Computed values

Formula	Case	Theory	Remark	Solute energy on the TiN fracture surface minus that on a substitutional site in bulk CoSi [eV]
C substituting for Si at the coincidence interface of B20 CoSi(001) with Ti-terminated TiN(111)	one solute atom per 1.15 nm², matched at 6:15 surface cells, rotated by 0°, TiN strained by 1.5% and -2.4%	DFT-r2SCAN	not checked against measurements; an idealized interface, with no sites tried inside the TiN; may not be fully relaxed; the host has moments that may be an artifact; the interface was relaxed in a higher electronic state; the conductor would break within itself first	-1.84